{"compound": "FeAl6", "space_group": "No. 63", "system": "sodium substitutional on aluminum (site 2 of 3), sublattice concentration 1/24", "method": "DFT-r2SCAN", "remark": "doubtful: the result may have an error that comes from the set-up or the analysis", "mean dopant-site bond length (CN = 11) [Å]": 2.827}
{"compound": "YbAu4", "space_group": "No. 12", "system": "lithium substitutional on gold, sublattice concentration 1/24", "method": "DFT-r2SCAN", "substitution energy E_sub [eV]": -0.5}
{"compound": "Cu3Si2(0001) surface", "space_group": "No. 166", "system": "9.8 Å slab", "method": "AM05", "DOS within ~0.2 eV of EF [states/eV per atom]": 0.426}
{"compound": "Ti2PdCu2Zn2", "space_group": "No. 166", "method": "SOGGA", "DOS within ~0.4 eV of EF [states/eV per atom]": 0.600, "spin polarisation in the vicinity of the Fermi level [%]": 0.65, "max. atomic spin moment ms [Bohr magnetons]": 0.434}
{"compound": "La4Ti3O12", "space_group": "No. 148", "system": "yttrium substitutional on lanthanum (6-fold site), sublattice concentration 1/12", "method": "DFT-r2SCAN", "substitution energy E_sub [eV]": 0.2}
{"compound": "NiCu2Al", "space_group": "I-4m2", "system": "(100) surface, 5.4 Å film", "method": "DFT (LDA)", "specific surface energy [J/m²]": 2.4}
{"compound": "Hf3GeO8", "space_group": "No. 10", "method": "MS-PBEl", "theoretical largest eigenvalue gap in the neighborhood of the Fermi level [eV]": 2.948, "theoretical energy separation between the highest filled and lowest empty states [eV]": 2.948}
{"compound": "BaCaFeN2(010) surface", "space_group": "No. 12", "system": "4.9 Å slab", "method": "PBEsol+SOC", "remark": "not the ground state", "work function Φ [eV]": 2.4}
{"compound": "Mg2Rh3Si", "space_group": "No. 65", "system": "neutral vacancy on the magnesium sublattice (next to 4 Mg, 8 Rh and 2 Si), 36-atom host supercell, chemical potentials taken from the elemental phases", "method": "DFT-r2SCAN", "defect formation enthalpy ΔHf [eV]": 3.0}
{"compound": "Ni5Si(001) surface", "space_group": "No. 59", "system": "9.8 Å slab", "method": "DFT-PBEsol", "specific surface energy [J/m²]": 2.7}
{"compound": "BaMg2O3", "space_group": "No. 71", "method": "DFT (LDA)", "remark": "doubtful: it includes the strain energy of another functional's geometry", "formation enthalpy [eV per atom]": -3.0}
{"compound": "AlB2As3(100) surface", "space_group": "No. 119", "system": "5.3 Å slab", "method": "DFT-HSE06", "remark": "doubtful", "work function Φ [eV]": 4.9}
{"compound": "Sc2FeCo3", "space_group": "No. 194", "method": "DFT-r2SCAN", "remark": "doubtful", "modulus of rigidity (Hill average) [GPa]": 36.02, "VRH-averaged elastic modulus E [GPa]": 99.20, "elastic stiffness c11 [GPa]": 184.2, "elastic stiffness c12 [GPa]": 137.0, "elastic stiffness c13 [GPa]": 82.64, "elastic stiffness c33 [GPa]": 237.5}
{"compound": "1T'-tungsten ditelluride", "space_group": "No. 11", "system": "two-dimensional crystal, 3 ML", "method": "optB88-vdW", "DOS within ~0.2 eV of EF [states/eV per atom]": 0.183}
{"compound": "FeCo4Pt5", "space_group": "No. 47", "method": "DFT-PBEsol", "cell volume per atom [Å3/atom]": 13}
{"compound": "Sc3Ru2Al", "space_group": "P4/mmm", "system": "(110) surface, 9.1 Å film", "method": "DFT-r2SCAN", "theoretical band gap [eV]": 0.0}
{"compound": "Na2MnSiSe4", "space_group": "P-4", "system": "neutral Si-on-Mn antisite (site 2 of 2), 32-atom cell", "method": "DFT-HSE06", "theoretical largest eigenvalue gap in the neighborhood of the Fermi level [eV]": 1.785, "theoretical energy separation between the highest filled and lowest empty states [eV]": 1.785, "total magnetic moment per cell [Bohr magnetons]": 5, "max. atomic spin moment ms [Bohr magnetons]": 4.466}
{"compound": "Nb2Mn3Pt", "space_group": "No. 194", "system": "nickel substitutional on platinum, sublattice concentration 1/6", "method": "DFT-HSE06", "DOS within ~0.4 eV of EF [states/eV per atom]": 0.572}
{"compound": "K2LaRuO6", "space_group": "Fm-3m", "method": "DFT-PBEsol", "DOS within ~0.4 eV of EF [states/eV per atom]": 0.469}
{"compound": "sulfur (S)", "space_group": "No. 145", "expt.": "S (Fddd): band gap 2.65 eV (298 K)", "method": "GW (G₀W₀@r2SCAN)", "theoretical largest eigenvalue gap in the neighborhood of the Fermi level [eV]": 3.408, "theoretical energy separation between the highest filled and lowest empty states [eV]": 3.408}
{"compound": "Zr2AuZn", "space_group": "No. 123", "system": "neutral gold antisite on the zinc site, 32-atom host supercell, chemical potentials taken from the elemental phases", "method": "PET-OMat-S (machine-learned potential)", "defect formation enthalpy ΔHf [eV]": -0.4}
{"compound": "TaPd6Cu5", "space_group": "No. 65", "method": "DFT-HSE06", "DOS within ~0.4 eV of EF [states/eV per atom]": 0.253}
{"compound": "Sr2SbSnAs", "space_group": "No. 2", "system": "silicon substitutional on arsenic, sublattice concentration 1/6", "method": "DFT-r2SCAN", "total magnetic moment per cell [Bohr magnetons]": 1, "max. atomic spin moment ms [Bohr magnetons]": 0.208}
{"compound": "Ag4Cu", "space_group": "No. 63", "method": "SOGGA", "remark": "doubtful: it includes the strain energy of another functional's geometry", "formation enthalpy [eV per atom]": 0.1}
{"compound": "ScZrN2(110) surface", "space_group": "No. 123", "system": "9.0 Å slab", "method": "DFT-PBEsol", "DOS within ~0.2 eV of EF [states/eV per atom]": 0.191}
{"compound": "Sc4Au3Sn(10-10) surface", "space_group": "No. 166", "system": "6.9 Å slab", "method": "DFT-r2SCAN", "work function Φ [eV]": 3.5}
{"compound": "Ca6MgGa", "space_group": "No. 139", "system": "neutral vacancy on the magnesium sublattice, 32-atom host supercell, chemical potentials taken from the elemental phases", "method": "DFT-PBEsol", "defect formation enthalpy ΔHf [eV]": 0.4}
{"compound": "KCuTe", "system": "(11-20) film, about 11 Å thick (on the ordered crystal's own axes)", "method": "HISS", "ionization potential (IP) [eV]": 4.7}
{"compound": "Ca2Fe2Ge2N(010) surface", "space_group": "No. 12", "system": "9.8 Å slab", "method": "SevenNet-l3i5 (machine-learned potential)", "specific surface energy [J/m²]": 1.0}
{"compound": "MgTaRuIr", "space_group": "F-43m", "method": "r2SCAN+D3(BJ)-ATM+SOC", "remark": "doubtful: the gap is so narrow that the bands may be crossed or inverted", "theoretical direct band gap [eV]": 0.104}
{"compound": "Zr5Al2Sn", "space_group": "No. 69", "system": "scandium substitutional on zirconium (14-fold site), sublattice concentration 1/20", "method": "r2SCAN+SOC", "DOS within ~0.4 eV of EF [states/eV per atom]": 1.094}
{"compound": "Fe3Te8", "space_group": "No. 148", "system": "chromium substitutional on iron, sublattice concentration 1/9", "method": "PBEsol+DMFT", "maximum dynamically screened moment of a d shell in the paramagnetic state [Bohr magnetons]": 3.482, "maximum instantaneous local moment of a d shell [Bohr magnetons]": 3.687}